First-principles data

amorphous InGaZnO4 (cooled at 270 K/ps), In atom (with a share of the trapped electrons; neighbours O at 2.19, 2.21, 2.22, 2.34 and 2.52 Å; nearest metal In at 2.66 Å; 4.64 Å from the defect) at an O vacancy holding one H (charge -1; as H on metal; the missing O was bonded to 1 In, 1 Ga and 1 Zn; nearest metals Zn at 1.5 Å, Ga at 2.0 Å, In at 2.8 Å, In at 3.2 Å and Ga at 3.3 Å)
functional: HSE06 on r²SCAN geometries
remark: such values missed their lab check, which had only other elements; a learned potential made the glass; it may ionize in a larger cell; metals trap two of the electrons, and in HSE06 such forms are almost never as stable as charge +1
nuclear quadrupole interaction constant C_Q(¹¹⁵In): -346 MHz
quadrupole asymmetry parameter η: 0.77

SiCl₂I* → SiCl₂* + I* on the Si-terminated TaSi₂(10-12) surface
functional: harmonic transition-state theory on rev-vdW-DF2
remark: this method missed its lab check on barriers
log10(k_1/s⁻¹), forward step, T = 200 °C: 11.7
log10(k_1/s⁻¹), forward step, T = 300 °C: 11.9
log10(k_1/s⁻¹), forward step, T = 400 °C: 12.0

near-interfacial V_O defect with one H atom added, a-Al₂O₃ on a-In₃GaZn₂O₈, 0.6 Å into the amorphous In3GaZn2O8 from interface 2
functional: HSE06
remark: one site in one model
net magnetic moment (spin only) in charge state +1: 0.00 μB
distance from the H atom to its nearest bonded neighbor, Al, in the +1 charge state: 1.673 Å
IAO-based partial atomic charge on H at total charge +1: -0.24 e

perovskite SrTiO3 with 1 N for O and 1 F for O in 4 formula units, lowest arrangement found, stress-free, space group P1, pseudocubic axes a ≤ b ≤ c, single domain at 0 K and fixed strain
functional: PBEsol
remark: the same calculation in r2SCAN+rVV10 missed its lab check; functionals give different space groups; the cell is polar, so this may be a frozen ferroelectric's response; omits the quantum motion that keeps real SrTiO3 non-polar
effective dielectric constant along the b axis over a ±1 MV/cm field range: 120
induced polarization along b at 1 MV/cm (stiffer sense): 10.55 μC/cm2
energy storage density at 1 MV/cm along b, in the stiffer direction: 5.06 J/cm³
induced polarization ΔP at E = 1 MV/cm in the more polarizable sense of b: 10.58 μC/cm2
energy-storage density W at E = 1 MV/cm (E ∥ b, softer polarity): 5.08 J/cm³

C2H4 adsorbed on bare RuAl(110), coverage 1.00 per nm², intact
functional: RPBE
shortest C_ads–Ru_surf bond distance: 2.26 Å

dissociation step *CH₂CH(C)O → *CH₂CHO + *C on the (321) facet of Mo
functional: r²SCAN+rVV10//rev-vdW-DF2
remark: the same calculation in rev-vdW-DF2 missed its lab check
forward activation barrier from the adsorbed reactant: 0.60 eV

reaction of adsorbed Ta(NH)Cl₂ with adsorbed H to form adsorbed Ta(NH)Cl and HCl on the N-terminated (10-11) surface of ε-TaN
functional: rev-vdW-DF2
remark: a lower path, on which other bonds change too, may exist; the barrier may be far too high, as the path may not begin at the reactant's lowest pose; the saddle is mainly another motion than the bond's breaking; a reactant or product has no intact minimum
stretched Ta-Cl bond length in the TS geometry (bond breaking): 4.11 Å
Cl-H bond length in the transition state (forming bond): 1.31 Å
TS imaginary mode frequency with a frozen slab (absolute value): 202 cm^-1
net Bader charge of the adsorbate at the transition state: -0.16 e
zero-point energy correction to the forward activation energy: -0.05 eV

Co segregant at the Σ11 (113)[1-10] STGB in fcc Cu, one solute atom per 0.85 nm²
functional: PBEsol
remark: only its sign in r2SCAN was checked against measurements
free-surface minus interface segregation energy per solute atom (Rice-Wang, negative = embrittling), with the most stable site on either fracture surface: -0.05 eV